NbWMo4 (Cmm2), (100) surface, 9.5 Å film by r2SCAN+SOC (remark: doubtful: it includes the strain energy of another functional's geometry) => E_surf 3.50 J/m^2
tetragonal TaNi7As2(100) slab (I4/mmm), 7.3 Å film by DFT-PBEsol => E_surf 1.88 J/m^2
wolframite-type GaNbO4(001) slab, 4.9 Å film by hybrid DFT (HSE06) => E_surf 1.09 J/m^2
ZnInAsSe (R3m), (11-20) surface, 12.5 Å film by hybrid DFT (HSE06) => E_surf 0.41 J/m^2
monoclinic RhTaO4(001) slab (P2/c), 7.7 Å film by BEEF-vdW (remark: doubtful: it includes the strain energy of another functional's geometry) => E_surf 1.61 J/m^2
monoclinic La2AgSi(010) slab (P21/m), 4.4 Å film by DFT-PBEsol => E_surf 0.92 J/m^2
orthorhombic RbKPtTe2(100) slab (Imm2), 4.0 Å film by DFT-PBEsol => E_surf 0.54 J/m^2
SrNbO3 (Pnma), (100) surface, 11.3 Å film by r2SCAN+rVV10 => E_surf 1.65 J/m^2